Formula & Symmetry & Functional & Result \\
\hline
Ta4RhSi & P4/mcc & DFT (r2SCAN) & field gradient Vzz (Si) 4.04 ×10²¹ V/m²; field gradient's asymmetry (Si) 0.00 \\
CsCmS$_2$ & R$\bar{3}$m & r²SCAN+rVV10 & field gradient Vzz (Cs) -16.4 ×10²¹ V/m²; field gradient's asymmetry (Cs) 0.00; quadrupole coupling size (Cs) 1.36 MHz; highest NQR line (Cs) 0.291 MHz; field gradient Vzz (S) -0.168 ×10²¹ V/m²; field gradient's asymmetry (S) 0.15 \\
La$_4$Ni$_3$Al$_{16}$ & P4/mmm & DFT (r2SCAN) & field gradient Vzz (La) -4.24 ×10²¹ V/m²; field gradient's asymmetry (La) 0.47; quadrupole coupling size (La) 21.1 MHz; highest NQR line (La) 4.42 MHz \\
cobalt aluminum oxide (CoAl$_2$O$_4$) & Fd$\bar{3}$m & r²SCAN+U & field gradient Vzz (Co) 0.00 ×10²¹ V/m²; field gradient Vzz (Al) -0.96 ×10²¹ V/m²; field gradient's asymmetry (Al) 0.00; quadrupole coupling size (Al) 3.40 MHz; highest NQR line (Al) 1.02 MHz; field gradient Vzz (O) 0.85 ×10²¹ V/m² \\
Y2Co2Ag & Cmmm & DFT (r2SCAN) & field gradient Vzz (Ag) -5.80 ×10²¹ V/m²; field gradient's asymmetry (Ag) 0.01 \\
Zn(O$_2$)F$_2$ & P2/c & r²SCAN+rVV10 & field gradient Vzz (Zn) 3.75 ×10²¹ V/m²; field gradient's asymmetry (Zn) 0.02; quadrupole coupling size (Zn) 11.1 MHz; highest NQR line (Zn) 3.32 MHz; field gradient Vzz (O) 14.3 ×10²¹ V/m²; field gradient's asymmetry (O) 0.01 \\
Y$_2$Ag$_2$Au & I4/mmm & DFT (r2SCAN) & field gradient Vzz (Y) 0.92 ×10²¹ V/m²; field gradient's asymmetry (Y) 0.00; field gradient Vzz (Ag) 1.85 ×10²¹ V/m²; field gradient's asymmetry (Ag) 0.00 \\
Yb$_2$Pd$_2$Cd & P4/mbm & DFT (r2SCAN) & field gradient Vzz (Pd) 8.61 ×10²¹ V/m²; field gradient's asymmetry (Pd) 0.12; quadrupole coupling size (Pd) 137 MHz; highest NQR line (Pd) 41.1 MHz; field gradient Vzz (Cd) 11.1 ×10²¹ V/m²; field gradient's asymmetry (Cd) 0.00 \\
CoSeO₄·H₂O & C2/c & r²SCAN+U & field gradient Vzz (Co) -9.40 ×10²¹ V/m²; field gradient's asymmetry (Co) 0.71; quadrupole coupling size (Co) 95.5 MHz; highest NQR line (Co) 19.4 MHz; field gradient Vzz (H) 3.17 ×10²¹ V/m²; field gradient's asymmetry (H) 0.08 \\
TlLuSe2 & R-3m & r²SCAN+rVV10 & field gradient Vzz (Se) 2.63 ×10²¹ V/m²; field gradient's asymmetry (Se) 0.00 \\
Ru$_2$WAl & P4/mmm & DFT (r2SCAN) & field gradient Vzz (Ru) 2.95 ×10²¹ V/m²; field gradient's asymmetry (Ru) 0.00; quadrupole coupling size (Ru) 32.9 MHz; highest NQR line (Ru) 9.86 MHz; field gradient Vzz (W) 11.6 ×10²¹ V/m²; field gradient's asymmetry (W) 0.00 \\
Gd$_3$Os$_4$Ge$_{13}$ & Pm$\bar{3}$n & DFT (r2SCAN) & field gradient Vzz (Gd) 19.7 ×10²¹ V/m²; field gradient's asymmetry (Gd) 0.00; quadrupole coupling size (Gd) 605 MHz; highest NQR line (Gd) 302 MHz \\